First-principles data

With r2SCAN, we obtain for Zr3Fe3N (Fd-3m, No. 227) a formation enthalpy of -0.7 eV per atom. Calculations on Cu6Zn8Al (R-3, No. 148) with r2SCAN yield a wavelength of the dip in R(λ) of 430 nm and a R at the reflectance dip of 45 %. With r2SCAN, we obtain for CaAg6Ga2 (P4/mmm, No. 123) a calculated electronic band gap of 0.0 eV. Calculations on DyCd3 (Cmcm, No. 63) with r2SCAN yield a mean Bader basin volume V_Bader of Dy of 18.9 Å³ and a mean Bader basin volume V_Bader of Cd of 24.5 Å³. With r2SCAN, we obtain for CaCuGe2O6 (C2/c, No. 15) (remark: elastically unstable) a C46 of 23.4 GPa. With r2SCAN, we obtain for K2Au3 (Immm, No. 71) an intraband plasma frequency of 4.20 eV, a root-mean-square Fermi velocity of 9.53 ×10⁵ m/s, a product of resistivity and mean free path of 27.6 ×10⁻¹⁶ Ω m², a minimum plasma frequency of 2.44 eV, a maximum Drude plasma frequency of 5.00 eV and a ρλ product along the best axis of 21.2 ×10⁻¹⁶ Ω m². With r2SCAN+rVV10, we obtain for FrRbAt2 (R-3m) a valence-band separation Ev1 − Ev2 of 0.00 eV. With r2SCAN, we obtain for K3Lu(PO4)2 (P-3, No. 147) a basal-plane hole effective mass of 26 m0 and a mh* along c of 12 m0. Calculations on Mg4Pt2Zn (R-3m, No. 166) with r2SCAN yield a volume per atom of 18 Å³/atom. Calculations on CaRuIrB2 (I-4m2, No. 119) with r2SCAN yield a Fermi-level density of states g(EF) in the presence of SOC of 0.30 per eV per atom and a spin-orbit-corrected cohesive energy E_coh of 5.95 eV per atom. Calculations on Ba2Au3Zn4Sn (P-4m2) with r2SCAN yield a formation enthalpy of -0.5 eV per atom. With r2SCAN, we obtain for Pd13Pt3 (Amm2, No. 38) a μ_0M_s of 0.32 T and a spin polarisation at the Fermi level of -50 %.